First-principles data

r²SCAN+rVV10 predicts that a surface O atom (bonded to 2 H and Zn; donating an H bond to O; 0.6 Å above the adsorbate-free surface's top heavy atom) beside reacted TaCl5 (split into Cl4Ta (on O and Zn) and Cl (on Zn)) on hydroxylated wurtzite ZnO(0001) (5.6 bridging OH/nm²) (coverage = 0.92/nm2) (remark: the slab has an unscreened polarization field; other products may be lower) has a shortest O-H bond distance of 0.97 angstrom, a largest bond length d(O–H) of 0.99 angstrom, an O–Zn bond length of 2.08 angstrom and a r(H···O) as hydrogen-bond donor of 1.80 angstrom.